Al2NiAg3 (C2/m, monoclinic) by HSE06 (remark: doubtful: it relaxed to a cell whose proportions differ from the given one's by over 8%) => DOS within ~0.2 eV of EF 0.247 states/eV per atom
TaPtTe4 (P2/m) by r2SCAN => DOS within ~0.2 eV of EF 0.559 states/eV per atom
Pb2Cr3As2O2 (I-4m2, tetragonal), ε_biax = -1% in the (001) plane by r2SCAN (remark: doubtful: it relaxed to a cell whose proportions differ from the given one's by over 8%) => DOS within ~0.2 eV of EF 0.375 states/eV per atom, spin polarisation of the electronic states near the Fermi level 31.90 %, largest atomic spin magnetic moment 3.493 μ_B, strain energy per atom 1.567 meV/atom, ⟨σ∥⟩ (tension positive) -1.321 GPa
W3Sn (Pm-3n, cubic) by HSE06 => DOS within ~0.2 eV of EF 0.434 states/eV per atom
LaSn (Pm-3m, cubic) by HSE06 => DOS within ~0.2 eV of EF 1.128 states/eV per atom, Fermi velocity averaged over the Fermi surface 4.844 10⁵ m/s
Cr2FePtNi2 (P4mm) by PBEsol+SOC => DOS within ~0.2 eV of EF 1.101 states/eV per atom, largest atomic spin magnetic moment 2.549 μ_B, maximum magnitude of the site-projected orbital moment 0.067 μ_B
Ni2AgCu2In (P-6m2, hexagonal) by MS2 => DOS within ~0.2 eV of EF 0.535 states/eV per atom
NiMoSb2 (P63/mmc, hexagonal) by r2SCAN => DOS within ~0.2 eV of EF 0.422 states/eV per atom, modulus of rigidity (Hill average) 68.36 GPa, Young's modulus E in the Hill approximation 175.5 GPa, c11 188.8 GPa, c12 91.50 GPa, c13 110.5 GPa
Ti2VSi3 (Amm2, orthorhombic) by PBEsol => DOS within ~0.2 eV of EF 0.656 states/eV per atom
CoSn (C2/m, monoclinic) by AM05 => DOS within ~0.2 eV of EF 0.779 states/eV per atom
Pd2CuSn (P4/mmm) by r2SCAN+rVV10 => DOS within ~0.2 eV of EF 0.387 states/eV per atom, Fermi velocity averaged over the Fermi surface 6.966 10⁵ m/s
Au5Co (Cmmm, orthorhombic) by LDA (VWN) => DOS within ~0.2 eV of EF 1.167 states/eV per atom, spin polarisation of the electronic states near the Fermi level -73.70 %, largest atomic spin magnetic moment 1.667 μ_B